{"compound": "HI adsorbate on Mo(321)", "method": "optB88-vdW//rev-vdW-DF2", "remark": "the same calculation in rev-vdW-DF2 missed its lab check on binding energies", "harmonic free energy of adsorption at 10 Pa (200 °C) [eV]": 0.13, "harmonic free energy of adsorption at 10 Pa (300 °C) [eV]": 0.36, "harmonic free energy of adsorption at 10 Pa (400 °C) [eV]": 0.58}